Simulation summary

1. Mg7YZn5 intermetallic (space group C2), Cd replacing Zn (12-fold site), 1 in 10: PBEsol density of electronic states g(E) within roughly 0.4 eV on either side of the Fermi level 0.335 states/eV per atom
2. Hf4MoGe3 (hafnium molybdenum germanide) (space group C2/c), Si replacing Ge (next to 2 Ge and 8 Hf), 1 in 12: r2SCAN+SOC density of electronic states g(E) within roughly 0.4 eV on either side of the Fermi level 0.498 states/eV per atom
3. CdHgOSe (space group Pca21), Cu substituting for Hg, 1 in 8: optB88-vdW density of electronic states g(E) within roughly 0.4 eV on either side of the Fermi level 0.266 states/eV per atom
4. rock-salt TiC (space group Fm-3m), Na substituting for Ti, 1 in 16: r2SCAN density of electronic states g(E) within roughly 0.4 eV on either side of the Fermi level 0.243 states/eV per atom
5. C4 Mo1 Nb1 Si2 (space group P3m1), In replacing Mo, 1 in 4: PBEsol (remark: doubtful: the average over energy may be far from the value at the Fermi level itself, and can even change the other way) density of electronic states g(E) within roughly 0.4 eV on either side of the Fermi level 0.428 states/eV per atom
6. D019 MoIr3: LDA density of electronic states g(E) within roughly 0.4 eV on either side of the Fermi level 0.616 states/eV per atom
7. Zr3Pd4Sb4 (zirconium palladium antimonide) (space group P1), neutral Zr vacancy (11-fold site), 33-atom cell: r2SCAN density of electronic states g(E) within roughly 0.4 eV on either side of the Fermi level 0.442 states/eV per atom
8. γ-CuTi-type TiAg, Hf replacing Ti, 1 in 16: OFR2 density of electronic states g(E) within roughly 0.4 eV on either side of the Fermi level 0.554 states/eV per atom
9. LaIrCu intermetallic (space group C2/m), neutral Ir vacancy, 36-atom cell: PBEsol density of electronic states g(E) within roughly 0.4 eV on either side of the Fermi level 0.566 states/eV per atom
10. Nb2Pd9In (space group P4/mmm), Zn substituting for Pd (site 4 of 4), 1 in 18: BLYP density of electronic states g(E) within roughly 0.4 eV on either side of the Fermi level 0.838 states/eV per atom
11. LaYSc6 (space group P-6m2), neutral Sc vacancy (site 2 of 2), 24-atom cell: r2SCAN+SOC density of electronic states g(E) within roughly 0.4 eV on either side of the Fermi level 1.565 states/eV per atom
12. Zr3TaS8 (zirconium tantalum sulfide) (space group R-3m): r2SCAN+rVV10+SOC density of electronic states g(E) within roughly 0.4 eV on either side of the Fermi level 0.321 states/eV per atom
13. Ba2Au3Zn4Sn (space group C222): HSE06 density of electronic states g(E) within roughly 0.4 eV on either side of the Fermi level 0.414 states/eV per atom
14. YNi4In (space group F-43m), neutral Y vacancy, 24-atom cell: r2SCAN density of electronic states g(E) within roughly 0.4 eV on either side of the Fermi level 0.841 states/eV per atom
15. LaYMn4Si4 (lanthanum yttrium manganese silicide) (space group P4/mmm): PBEsol density of electronic states g(E) within roughly 0.4 eV on either side of the Fermi level 0.648 states/eV per atom, spin polarization around the Fermi energy -13.33 %, largest atomic spin magnetic moment 1.756 μ_B
16. ZrPtSi2 (zirconium platinum silicide) (space group P2_1/m): PBEsol density of electronic states g(E) within roughly 0.4 eV on either side of the Fermi level 0.251 states/eV per atom